At the DFT-r2SCAN level, BP (F-43m) with 3.12% of the P atoms replaced by Se (1.3×10²¹ cm⁻³) (periodic dopants in charge state q = 0, undoped lattice parameters from r2SCAN) (remark: the same calculation in HSE06 missed its lab check) shows a Δm*_opt/m*_opt due to SOC (rigid-band undoped host, same electron count) of 0.0 %.

According to LC-ωPBE-D3(BJ)/SMD//B3LYP-D4, the aqueous cleavage of the Si-H bond of SiH(SiH3)(OH)-H (a cluster model of silicon) by F⁻ (3 further explicit waters, etchant at 1 mol/L, associative path) (remark: this method missed its lab check) has a Gibbs free energy barrier at 25 °C (largest rise from the reactants or any preceding minimum) of 92.0 kJ mol⁻¹ and a log10 of the per-bond transition state theory rate in s⁻¹ at 25 °C in 1 M etchant of -3.3.

According to B3LYP-D4/C-PCM, the first intermediate in the aqueous cleavage of the Ge-O bond of Ge(OGeH3)(OH)2-OGeH3 (a cluster model of GeO2) by acid hydrolysis with H3O⁺ (3 further explicit waters, etchant at 1 mol/L, associative path; at this point: adduct) has a Ge(central)–O(leaving) bond length of 1.948 Å.

At the RPBE//rev-vdW-DF2 level, the reaction W(CO)6(g) + 2 (CH3)2NNH2(g) → W(s) + 3 CH3NCH2(g) + 3 CO2(g) + HCN(g) (remark: this method missed its lab check, putting depositions too far uphill) shows a ΔE_el for the reaction of -0.51 eV, a reaction Gibbs energy at 200 °C with all gaseous species at partial pressures of 1 bar of -3.44 eV, a reaction Gibbs energy at 300 °C with all gaseous species at partial pressures of 1 bar of -3.99 eV and a reaction Gibbs energy at 400 °C with all gaseous species at partial pressures of 1 bar of -4.54 eV.

According to DFT-r2SCAN, a missing O atom near the interface of noncrystalline Al2O3 with the β-Ga2O3(-201) surface (site in the amorphous Al2O3 film, 3.1 Å off interface 1, CN = 3 (Al)) (remark: one site in one model; a lower structure may be missing; the same calculation in HSE06 missed its lab check) has an effective Hubbard correlation energy U of the defect at charge +1 of -0.74 eV.

At the harmonic transition-state theory on r2SCAN+rVV10//rev-vdW-DF2 level, the reaction Ir(CH2CHCH2)* + O* → Ir(CH2CHCH)* + OH* on Ir(100) (remark: the same calculation in rev-vdW-DF2 missed its lab check on barriers) shows a log₁₀(k_1/s⁻¹), forward step, per site with θ = 1 for each adsorbed reactant, T = 200 °C of 6.3, a log₁₀(k_1/s⁻¹), forward step, per site with θ = 1 for each adsorbed reactant, T = 300 °C of 7.5, a log₁₀(k_1/s⁻¹), forward step, per site with θ = 1 for each adsorbed reactant, T = 400 °C of 8.2 and a 300 °C reverse rate constant per site at unit coverages, log10(k/s⁻¹) of 4.2.

According to RPBE//r2SCAN+rVV10, the reaction H2O(g) → O(surface) + H2(g) on Ge(100)-(2×1), with one H on each dimer atom, after adsorbing 0.8 O per nm² (1.28 nm² cell) (remark: r2SCAN+rVV10 missed its lab check on metals) has a mean differential reaction energy over the range from zero to this coverage of 0.15 eV.

At the DD-r2SCAN level, an Al vacancy (VAl) in zinc-blende AlAs (#216) (net spin moment: 2 μB for charge -1, 1 μB for charge -2) (remark: the spin is unsure; such values missed their lab check) shows a 0 K emission peak width (FWHM) for capture of a VBM hole by the -2 charge state of 0.15 eV.

At the DFT-r2SCAN level, Ge substituting for Ga at an undissociated basal screw dislocation in GaN (#186) (Burgers vector 1/3⟨11-20⟩, line along ⟨11-20⟩, core structure: shuffle set, in the middle of a six-membered ring, one defect per 12.7 Å of line) (remark: this method missed its lab check in Si) shows a defect–dislocation binding energy at E_F = E_V + 0.16 eV, positive for attraction of 0.10 eV and a defect–dislocation binding energy at E_F = E_V + 2.15 eV, positive for attraction of 0.23 eV.

At the DD-r2SCAN level, a defect pair of a substitutional Zn atom and a substitutional Bi atom (ZnSi–BiSi) in diamond cubic Si (#227) (lowest-energy structure taken separately for each charge) shows a relaxation volume ΔV_rel of the 0 charge state of 16.5 Å3, a lowest (most negative or least positive) strain derivative of the formation energy among defect orientations, (001) biaxial tension, q = 0 of -144 meV/%, a largest (most positive or least negative) strain derivative of the formation energy among defect orientations, (001) biaxial tension, q = 0 of -121 meV/%, a rate of change of the formation energy with uniaxial-stress tensile strain along [110], q = 0, lowest value over orientations of -94 meV/% and a strain derivative of the defect formation energy for uniaxial stress along [110] (tensile strain positive), charge state 0, maximum over defect orientations of -36 meV/%.

At the r2SCAN+rVV10 level, a 3-atom W cluster on α-cristobalite SiO2(101) with 4.9 Si-CH3 per nm² (remark: this method missed its lab check; reactions weren't searched for, so a lower one may exist) shows an energy of the surface-bond-breaking configuration relative to the lowest-energy intact configuration of -1.48 eV.

At the DFT-r2SCAN level, polar orthorhombic (Pca21) ZrO2 with Sc on 6.25% of the cation sites and H on 3.12% of the anion sites (stress-free, one quasi-random Zr30Sc2O62H2 cell, uniform polarization reversal through the tetragonal structure) (remark: not checked against measurements) shows a ferroelectric switching barrier of 40.0 meV per formula unit, an energy difference between the reversed and initial states at fixed dopant positions of 6.0 meV per formula unit and a c-axis spontaneous polarization, half the polarization change on switching of 49.3 μC/cm².

At the DD-RSH-CAM level, a Gd-for-B substitution (GdB) in c-BN (remark: a charge may not be stable; 4f levels left out) shows a (+2/+1) charge transition level above the VBM of 0.09 eV and a (+2/+1) charge transition level below the CBM of 6.45 eV.

According to PBEsol + Kubo-Greenwood, randomly distributed Nb_Ta substitutional defects in Ta (#229) (mean over directions with stationary atoms, 25.0 defects for every 100 sites of the host lattice) (remark: spin-orbit coupling, which is left out, would probably raise it) has a residual resistivity ρ_0 of 2.5 μΩ cm and a residual resistivity per unit defect concentration of 0.10 μΩ cm per % of sites.

According to PBEsol ΔSCF on r2SCAN+rVV10 geometries, a surface Rh atom (bonded to 9 Rh, and to 2 C of the adsorbate; 0.2 Å above the adsorbate-free surface's top heavy atom) beside intact adsorbed RuCp2 on clean (111) surface of rhodium (adsorbed at a surface density of 1.01 × 10¹⁴ per cm²) (remark: its lab check passed, but had no case like this; partly dissociated, with a bond stretched by over 18%; at best metastable, as a reacted form is lower) has a Rh 3d5/2 core-level binding energy relative to E_F (calibrated against one experimental peak) of 307.11 eV and a Rh 3d5/2 BE shift from the substrate signal of -0.10 eV.

According to r2SCAN+rVV10, the reaction Ge-Ge + HF → Ge-F + H-Ge of one molecule with one Ge-Ge bond in GeSe with an amorphous structure (typical 2.55 Å Ge–Ge bond, attacked Ge bonded to 2 Se and 2 Ge, leaving Ge to 3 Se and 1 Ge at angles 105°, 115°, 132° to the bond, molecule adjacent but unreacted) (remark: a learned potential made the glass) has an attacked-Ge Bader charge of 0.61 e, a Bader effective charge of the departing Ge atom of 0.79 e, a Bader charge on the F atom of the molecule of -0.82 e and a net atomic charge of the transferred H from Bader analysis of 0.68 e.

At the DFT-r2SCAN level, a defect pair of an Al vacancy and an interstitial N atom (V_Al–N_i) in Al3Zr (#139) (vacancy at the Al 4c position of the D023 structure) (remark: not checked against measurements) shows a relative formation energy of N (most stable site = 0) under extreme Al-rich conditions, at which a native defect forms at no energy cost of 1.94 eV, a relative formation energy of N (most stable site = 0) under extreme Zr-rich conditions, at which a native defect forms at no energy cost of 0.20 eV and a ΔE_f relative to the most stable N site (midpoint chemical potentials) of 0.67 eV.

According to RPBE//rev-vdW-DF2, Al(CH3)3* → Al(CH3)2* + CH3* on F-precovered, Al-terminated RuAl(100) (13.0 F/nm²) (slab area 1.07 × 10⁻¹⁴ cm² per cell) (remark: the surface itself rearranges; the layer rearranges into a higher form than its reference, and a lower one may exist; an earlier saddle may be higher; it binds differently on the clean surface) has an E_TS(covered) − E_TS(clean), both relative to the gas phase of 0.01 eV.

At the DFT-r2SCAN level, a Ga atom (bonded to 4 O; 3.61 Å from the defect) at interstitial H (charge -1; as H on metal; nearest metals Ga at 1.8 Å, In at 2.0 Å, In at 2.1 Å, Ga at 3.0 Å and Ga at 3.6 Å) in amorphous indium-gallium oxide (1:2 In:Ga) (remark: such values missed their lab check; a learned potential made the glass; usually not the lowest form at this charge) shows a C_Q(⁷¹Ga) of -15.9 MHz and an electric-field-gradient (EFG) asymmetry η of 0.44.

According to PBE0-D3(BJ) on r2SCAN+rVV10 geometries, one Kr atom in GeSe2 with an amorphous structure (at one cell's bottleneck, in a ring of 10 Ge and 10 Se atoms, centred 2.55 Å from the nearest atom of the undisturbed glass, closest contact Kr to Se 3.10 Å) (remark: not checked against measurements; a learned potential made the glass) has an E_TS − E_gas for permeation (TS: highest point of the easiest path through the glass, gas: free-gas reference state) of 0.62 eV and a bottleneck energy of the easiest diffusion path through the glass, relative to the most stable site of 0.84 eV.

At the B3LYP-D4/C-PCM level, the first transition state in the aqueous cleavage of the Ti-O bond of Ti(OSiH3)2(OH)-OSiH3 (a cluster model of a silicate of Ti) by HF (3 further explicit waters, etchant at 1 mol/L, a path on which the metal first binds the new group; at this point: Ti-F forms and H transfer) shows a Ti(central)–O(leaving) bond length of 1.816 Å, an imaginary frequency magnitude of 78 cm^-1, an internuclear distance of the nascent Ti–F bond of 2.596 Å and an angle of the bond being formed to the leaving-group bond of 76 degrees.

At the transition-state theory with Eckart tunneling on ωB97M-V//ωB97X-D3(BJ) level, the gas-phase formation of Ti(CH3O)2I2 and HI from Ti(CH3O)I3 and CH3OH by protonolysis (remark: this method missed its lab check on rates) shows a log10 of the high-pressure-limit rate constant (cm³ molecule⁻¹ s⁻¹) at 100 °C of -15.6, a log10 of the high-pressure-limit rate constant (cm³ molecule⁻¹ s⁻¹) at 200 °C of -15.3, a log10 of the high-pressure-limit rate constant (cm³ molecule⁻¹ s⁻¹) at 300 °C of -15.1 and a log10 of the high-pressure-limit rate constant (cm³ molecule⁻¹ s⁻¹) at 400 °C of -14.9.

At the r2SCAN+rVV10 level, a short-circuited TiN(111)/Hf0.5Zr0.5O2(001)/TiN(111) capacitor with a polar Pca2_1 film and Ti-terminated electrodes (8 cation planes thick, ordered alloy, rock-salt TiN strained to fit the film, single domain, polarization counted from cubic fluorite, with Sn in place of all the outermost cations at its top interface, polarized away from the top interface, at the interface that the polarization points toward) (remark: not checked against measurements; an interface reacted; the film became distorted at an interface; the film reconstructed here) shows an areal density of O(film)–Ti(electrode) contacts of 22.7 per nm², a length of the shortest contact between oxygen in the film and titanium in the electrode of 2.08 Å, an average O(film)–Ti(electrode) contact distance of 2.18 Å, an areal density of Hf(film)–Ti(electrode) contacts of 11.4 per nm², a length of the shortest contact between hafnium in the film and titanium in the electrode of 2.88 Å and an average Hf(film)–Ti(electrode) contact distance of 3.22 Å.

According to optB88-vdW//rev-vdW-DF2, cleavage of fluorine from surface-bound AlF2I, with AlFI and F both staying adsorbed, on Ni2Al3(10-11) terminated by aluminum (remark: the same calculation in rev-vdW-DF2 missed its lab check) has a transition-state energy relative to the adsorbed reactant of 0.64 eV and an E_TS relative to the gas-phase reactant of -2.16 eV.